First-principles data

In2TeSe (space group R3m), nanosheet, 2 layers thick
functional: PBE+D4
remark: doubtful
VBM depth below vacuum: 5.1 eV

NaHTeO4 (space group P21/c)
functional: DFT (PBE)
lattice parameter a: 5.573 Å
lattice constant b: 8.393 Å
unit-cell parameter c: 9.427 Å
conventional unit cell angle β: 109.2 deg

yttrium(III) oxide (space group Pbcn)
functional: DFT (PBEsol)
lattice parameter a: 8.274 Å
lattice constant b: 5.730 Å
unit-cell parameter c: 5.837 Å
density ρ: 5.421 g/cm³
average nearest-neighbour interatomic distance: 2.223 Å
average bond length from O to its 4 closest atoms: 2.282 Å
measured: Y2O3 (Ia-3): density = 5.01 g/cm³ (theoretical density)

cubic indium(III) nitride, (110) facet, thickness t = 10.6 Å
functional: LDA (VWN)
remark: doubtful: it includes the strain energy of another functional's geometry
surface energy per unit area: 1.6 J/m^2